Simulation summary

[GGA-PBEsol] Rb2WCl6 (Fm-3m), on the lattice of Cs2WCl6: calculated band gap = 0.0 eV
[EAM (force field)] Ni2CuAl2 (P3m1) (remark: without LO-TO splitting): highest zone-center phonon frequency = 320 cm-1
[rev-vdW-DF2] ordered Sn0.25Ge0.75Se (Pm), biaxially strained by -0.75% in the (001) plane: volume = 24 Å³/atom
[SCAN] vacancy-ordered double perovskite cesium hexachloroplatinate: hole mass (harmonic mean over directions) = 3.529 m_e
[GGA-PBEsol] ordered SnSe0.5Te0.5 (R-3m): density = 6.461 g/cm³, mean distance to the nearest neighbour = 3.023 Å, lattice constant a = 4.328 Å, lattice constant c = 21.10 Å, mean distance from the Sn site to its 6 nearest neighbours = 3.057 Å
[r2SCAN+rVV10] bismuth monoiodide (Fm-3m): density of states within about 0.2 eV of the Fermi level = 0.797 states/eV per atom, mean Fermi velocity = 11.06 10⁵ m/s, energy relative to the C2/m structure = 655.3 meV/atom
[MACE-MPA-0 (machine-learned potential)] ordered Sn0.5Ge2.5N4 (R-3m): volume = 11 Å³/atom
[HSE06@PBE] 2H-gallium(II) sulfide: calculated smallest direct gap = 2.448 eV; vs measured: smallest direct gap = 2.83 eV (single crystal, 298 K, peak position, possibly excitonic, reflection peak)
[r²SCAN] ZrWN2 (P-6), -3% biaxial strain in the (0001) plane: density of states within about 0.4 eV of the Fermi level = 0.144 states/eV per atom, energy relative to the unstrained cell = 43.06 meV/atom, mean in-plane stress, positive in tension = -19.75 GPa
[rVV10] FeNiB2 (P21/m): density of states within about 0.2 eV of the Fermi level = 0.391 states/eV per atom
[GGA-PBE] ScVZn2 (P4/mmm): density of states within about 0.2 eV of the Fermi level = 0.809 states/eV per atom, mean Fermi velocity = 2.083 10⁵ m/s, spin polarisation near the Fermi level = -17.10 %, largest spin moment on one atom = 1.327 μB
[PET-MAD-S 1.6 (machine-learned potential)] PbSi (I-4m2): volume = 24 Å³/atom